DFT results

Within hybrid DFT (HSE06), N_O in amorphous In-Ga-Zn-O (In:Ga:Zn = 2:3:1) (Fermi level at the conduction band minimum, against ½N2 and ½O2) (remark: a learned potential made the glass; not checked against measurements, and a related check on crystals missed; a single hole may be bound too weakly) is found to have a formation energy standard deviation among defect sites, charge 0 of 0.17 eV.
Within HISS, N on O's site in amorphous InGaZnO4 of low density (4.75 g/cm³) (Fermi level at the conduction band minimum, against ½N2 and ½O2) (remark: a learned potential made the glass; not checked against measurements, and a related check on crystals missed; a single hole may be bound too weakly) is found to have a formation energy standard deviation among defect sites, charge 0 of 0.25 eV.
Within DFT (r2SCAN), H at an interstitial site in amorphous In-Ga-Zn oxide (In:Ga:Zn = 1:1:4 at. ratio) (Fermi level at the conduction band minimum, against ½H2) (remark: a learned potential made the glass; not checked against measurements; some of its traps are shallow in r2SCAN, and may ionise in a larger cell) is found to have a formation energy standard deviation among defect sites, charge -1 of 0.39 eV.
Within DFT (r2SCAN), one H substituting for O in amorphous In-Ga-Zn oxide (In:Ga:Zn = 2:1:3) (Fermi level at the conduction band minimum, against ½O2 and ½H2) (remark: a learned potential made the glass; not checked against measurements; some of its traps are shallow in r2SCAN, and may ionise in a larger cell) is found to have a formation energy standard deviation among defect sites, charge -1 of 0.56 eV.
F_O in amorphous In-Ga-Zn-O (In:Ga:Zn = 1:3:6) (Fermi level at the conduction band minimum, against ½F2 and ½O2) was studied in HSE06 (relaxed in HSE06) (remark: a learned potential made the glass; not checked against measurements; some of its traps are shallow in r2SCAN, and may ionise in a larger cell), where its formation energy standard deviation among defect sites, charge -1 equals 0.37 eV.
Within hybrid DFT (HSE06), amorphous In2O3 containing an Cl_i defect (Fermi level at the conduction band minimum, against ½Cl2) (remark: a learned potential made the glass; not checked against measurements) is found to have a formation energy standard deviation among defect sites, charge -1 of 0.44 eV.
Cl at an interstitial site in amorphous In-Ga-Zn oxide (In:Ga:Zn = 3:1:1 at. ratio) (Fermi level at the conduction band minimum, against ½Cl2) was studied in DFT (r2SCAN) (remark: a learned potential made the glass; not checked against measurements), where its formation energy standard deviation among defect sites, charge -1 equals 0.34 eV.
F on O's site in amorphous In-Ga-Zn oxide (In:Ga:Zn = 5:1:3) (Fermi level at the conduction band minimum, against ½F2 and ½O2) was studied in DFT (r2SCAN) (remark: a learned potential made the glass; not checked against measurements; some sites trap no further electrons; some of its traps are shallow in r2SCAN, and may ionise in a larger cell), where its formation energy standard deviation among defect sites, charge -1 equals 0.70 eV.
H at an interstitial site in amorphous In-Ga-Zn oxide (In:Ga:Zn = 2:1:1 at. ratio) (Fermi level at the conduction band minimum, against ½H2) was studied in HISS (remark: a learned potential made the glass; not checked against measurements; some of its traps are shallow in r2SCAN, and may ionise in a larger cell), where its formation energy standard deviation among defect sites, charge -1 equals 0.45 eV.
Within HSE06 (relaxed in HSE06), interstitial H in amorphous In-Ga-Zn oxide (In:Ga:Zn = 10:1:1) (Fermi level at the conduction band minimum, against ½H2) (remark: a learned potential made the glass; not checked against measurements; some of its traps are shallow in r2SCAN, and may ionise in a larger cell) is found to have a formation energy standard deviation among defect sites, charge -1 of 0.52 eV.
missing oxygen atom in amorphous In-Ga-Zn oxide with In, Ga and Zn in the atomic ratio 3:2:1 (Fermi level at the conduction band minimum, against ½O2) was studied in HISS (remark: a learned potential made the glass; not checked against measurements; some of its traps are shallow in r2SCAN, and may ionise in a larger cell), where its formation energy standard deviation among defect sites, charge 0 equals 0.43 eV.
Within DD-PBE0, the N-for-O substitution in amorphous In-Zn oxide with 1 In to every 2 Zn (Fermi level at the conduction band minimum, against ½N2 and ½O2) (remark: a learned potential made the glass; not checked against measurements, and a related check on crystals missed) is found to have a formation energy standard deviation among defect sites, charge +1 of 0.36 eV and a formation energy standard deviation among defect sites, charge -1 of 0.28 eV.
Within hybrid DFT (HSE06), two H at a single O vacancy site in Ga2O3 in the amorphous phase (Fermi level at the conduction band minimum, against ½O2 and ½H2) (remark: a learned potential made the glass; not checked against measurements) is found to have a formation energy standard deviation among defect sites, charge +2 of 0.25 eV and a formation energy standard deviation among defect sites, charge 0 of 0.27 eV.
Within HSE06 (relaxed in HSE06), one H substituting for O in amorphous In-Ga-Zn oxide (In:Ga:Zn = 1:2:1) (Fermi level at the conduction band minimum, against ½O2 and ½H2) (remark: a learned potential made the glass; not checked against measurements; some of its traps are shallow in r2SCAN, and may ionise in a larger cell) is found to have a formation energy standard deviation among defect sites, charge -1 of 0.52 eV.
Within DFT (r2SCAN), the N-for-O substitution in amorphous In-Zn oxide with 1 In to every 5 Zn (Fermi level at the conduction band minimum, against ½N2 and ½O2) (remark: a learned potential made the glass; not checked against measurements, and a related check on crystals missed; a single hole may be bound too weakly) is found to have a formation energy standard deviation among defect sites, charge 0 of 0.12 eV.
a V_O filled by two H in amorphous In-Ga-Zn-O, In:Ga:Zn = 2:1:2 (Fermi level at the conduction band minimum, against ½O2 and ½H2) was studied in DD-PBE0 (remark: a learned potential made the glass; not checked against measurements), where its formation energy standard deviation among defect sites, charge +2 equals 0.45 eV and its formation energy standard deviation among defect sites, charge 0 equals 0.35 eV.
Within DFT (r2SCAN), N on O's site in amorphous In-Ga oxide (In:Ga = 1:2) (Fermi level at the conduction band minimum, against ½N2 and ½O2) (remark: a learned potential made the glass; not checked against measurements, and a related check on crystals missed; a single hole may be bound too weakly) is found to have a formation energy standard deviation among defect sites, charge 0 of 0.31 eV.
one H substituting for O in amorphous In-Ga-Zn oxide (In:Ga:Zn = 1:3:2) (Fermi level at the conduction band minimum, against ½O2 and ½H2) was studied in DFT (r2SCAN) (remark: a learned potential made the glass; not checked against measurements), where its formation energy standard deviation among defect sites, charge +1 equals 0.45 eV.
the F-for-O substitution in amorphous In-Zn oxide with 5 In to every 1 Zn (Fermi level at the conduction band minimum, against ½F2 and ½O2) was studied in DD-PBE0 (remark: a learned potential made the glass; not checked against measurements; some sites trap no further electrons; some of its traps are shallow in r2SCAN, and may ionise in a larger cell), where its formation energy standard deviation among defect sites, charge -1 equals 0.63 eV.
Within HISS, an O vacancy capturing one H in amorphous Ga-Zn-O (Ga:Zn = 1:1) (Fermi level at the conduction band minimum, against ½O2 and ½H2) (remark: a learned potential made the glass; not checked against measurements) is found to have a formation energy standard deviation among defect sites, charge +1 of 0.41 eV.
O at an interstitial site in amorphous In-Ga-Zn oxide (In:Ga:Zn = 1:1:2 at. ratio) (Fermi level at the conduction band minimum, against ½O2) was studied in HSE06 (relaxed in HSE06) (remark: a learned potential made the glass; not checked against measurements, and a related check on crystals missed), where its formation energy standard deviation among defect sites, charge 0 equals 0.20 eV, its formation energy standard deviation among defect sites, charge -1 equals 0.34 eV and its formation energy standard deviation among defect sites, charge -2 equals 0.43 eV.
Within hybrid DFT (HSE06), N_O in amorphous In-Ga-Zn-O (In:Ga:Zn = 2:2:1) (Fermi level at the conduction band minimum, against ½N2 and ½O2) (remark: a learned potential made the glass; not checked against measurements, and a related check on crystals missed; a single hole may be bound too weakly) is found to have a formation energy standard deviation among defect sites, charge 0 of 0.19 eV.
Within hybrid DFT (HSE06), Cl at an interstitial site in amorphous In-Ga-Zn oxide (In:Ga:Zn = 5:1:6 at. ratio) (Fermi level at the conduction band minimum, against ½Cl2) (remark: a learned potential made the glass; not checked against measurements) is found to have a formation energy standard deviation among defect sites, charge -1 of 0.39 eV.
Within HSE06 (relaxed in HSE06), the N-for-O substitution in amorphous In-Ga oxide with 2 In to every 1 Ga (Fermi level at the conduction band minimum, against ½N2 and ½O2) (remark: a learned potential made the glass; not checked against measurements, and a related check on crystals missed) is found to have a formation energy standard deviation among defect sites, charge +1 of 0.54 eV, a formation energy standard deviation among defect sites, charge 0 of 0.15 eV and a formation energy standard deviation among defect sites, charge -1 of 0.24 eV.
H at an interstitial site in amorphous In-Ga-Zn oxide (In:Ga:Zn = 3:1:2 at. ratio) (Fermi level at the conduction band minimum, against ½H2) was studied in DFT (r2SCAN) (remark: a learned potential made the glass; not checked against measurements; some of its traps are shallow in r2SCAN, and may ionise in a larger cell), where its formation energy standard deviation among defect sites, charge -1 equals 0.48 eV.
a V_O filled by two H in amorphous Ga-Zn-O, Ga:Zn = 1:5 (Fermi level at the conduction band minimum, against ½O2 and ½H2) was studied in DD-PBE0 (remark: a learned potential made the glass; not checked against measurements), where its formation energy standard deviation among defect sites, charge +2 equals 0.35 eV and its formation energy standard deviation among defect sites, charge 0 equals 0.64 eV.